First-principles data

* MnCo3Zn2 in Cmmm, no. 65: r2SCAN meta-GGA magnetic moment 1.24 μB per atom
* Fr2NpO3 in Cmc2_1, no. 36: r2SCAN+rVV10 magnetic moment 0.00 μB per atom
* Ni4As in I4/m: r2SCAN meta-GGA magnetic moment 0.00 μB per atom
* Nb6FeP2 in P-62m, no. 189: r2SCAN meta-GGA magnetic moment 0.00 μB per atom
* MnPd6Cu2 in C2/m, no. 12: r2SCAN meta-GGA magnetic moment 0.58 μB per atom
* Hf3Fe2Pd in P4/mmm, no. 123: r2SCAN meta-GGA magnetic moment 0.25 μB per atom
* Ba2GdZrO6 in C2/m, no. 12: r2SCAN meta-GGA magnetic moment 0.60 μB per atom
* SrCuRuO6 in C2, no. 5: r2SCAN meta-GGA magnetic moment 0.11 μB per atom
* Tl2BaTcBr8 in P2/m, no. 10: r2SCAN+rVV10 magnetic moment 0.00 μB per atom
* Ag2FeF5 in Immm, no. 71: r2SCAN+U magnetic moment 0.00 μB per atom
* Cs2KZnF6 in Fm-3m, no. 225: r2SCAN meta-GGA magnetic moment 0.10 μB per atom
* Ba4InGe in P-1, no. 2: r2SCAN meta-GGA magnetic moment 0.00 μB per atom